DFT results

We ran PBEsol on r²SCAN geometries on $\mathrm{Cd_{i}}$ in TiTaN$_{2}$ [I4$_{1}$/amd] (chemically ordered alloy) (remark: not checked against measurements; it pushes an atom of Ta off its site) and found that its heat of solution of Cd from bulk cadmium is 12.60 eV.
When chlorine trapped by the rhodium vacancy in RhSi [Pnma] (Cl neighboring 4 Si and 1 Rh, vacancy creation included, reference states: Cl$_{2}$(g) for added Cl, elemental rhodium for removed Rh) is calculated with RPBE on rescaled r²SCAN geometries (remark: not checked against measurements), the solution energy without ZPE correction is 4.24 eV and the zero-point-corrected dissolution energy (zero-point term from r²SCAN) is 4.27 eV.
When $\mathrm{Hf_{Si}}$ in ZrSi$_{2}$ [Cmcm] (lowest-energy inequivalent site) is calculated with r2SCAN (remark: not checked against measurements), the Hf impurity formation energy, referenced to bulk Hf and bulk Si is 1.20 eV.
When K_i in amorphous TeO$_{2}$ (charge q = +1, E$_{F}$ − E$_{VBM}$ = E$_{g}$/2, mean of the per-cell minimum-energy sites) is calculated with DD-PBE0 on r²SCAN geometries (remark: not checked against measurements; a learned potential made the glass), the insertion energy relative to an isolated K atom is -2.96 eV.
When $\mathrm{Sn_{N}}$ in WN [Pm-3m] (rich limits from the elemental reference phases or the onset of spontaneous vacancy formation, neglecting secondary compound phases) is calculated with optB86b-vdW on r²SCAN geometries (remark: not checked against measurements), the Sn impurity formation energy in the W-rich limit, referenced to bulk Sn is 5.15 eV and the Sn impurity formation energy in the N-rich limit, referenced to bulk Sn is 6.24 eV.
When one Ar atom in a-Hf$_{2}$Si$_{2}$O$_{5}$N$_{2}$ (site of lowest insertion energy in one supercell, nearest atom of the unperturbed glass 3.1 Å from its center, tightest contact Ar–O 3.12 Å) is calculated with r²SCAN+rVV10 (remark: not checked against measurements; a learned potential made the glass), the insertion energy (from the gas phase, negative when bound) is -0.35 eV and the ΔZPE of dissolution is 0.01 eV.
When $\mathrm{O_{i}}$ in VC [Fm-3m] (lowest-energy site, O kicks out C and occupies its site, O coordinated by 6 V and 1 C, host C displaced off-lattice, O referenced to gas-phase O$_{2}$) is calculated with RPBE on rescaled r²SCAN geometries (remark: not checked against measurements; run without spin, though r2SCAN would give the crystal moments), the solution energy without ZPE correction is 0.56 eV and the zero-point-corrected dissolution energy (zero-point term from r²SCAN) is 0.57 eV.
When $\mathrm{Au_{C}}$ in NbC [Fm-3m] (rich limits from the elemental reference phases or the onset of spontaneous vacancy formation, neglecting secondary compound phases) is calculated with r2SCAN (remark: not checked against measurements), the Au impurity formation energy in the Nb-rich limit, referenced to bulk Au is 4.26 eV and the Au impurity formation energy in the C-rich limit, referenced to bulk Au is 4.32 eV.